crystal, case, theory, remark, result
amorphous HfO2 with 6.7×10¹⁴ OH/cm², "reaction C3H9OSi* + H2O → C3H10OSi + OH* at a full inhibitor layer of (diethylamino)trimethylsilane (bound by SiMe3(NEt2) + H* → SiC3H9* + C4H11N; 2.5 per nm²), in-plane cell area 1.19 nm²", r2SCAN+rVV10, one patch of a glass that a learned potential made, "length of the O-Hf bond created by the reaction, measured in the product 2.00 angstrom"
HfF4 (100), "ligand transfer F* + Hhfac → hfac* + HF, which hands hfac to a top Hf atom (originally bonded to 6 F), 1.52 nm² slab cell", r2SCAN+rVV10, -, equilibrium length of the newly formed O-Hf bond in the optimized product structure 2.14 angstrom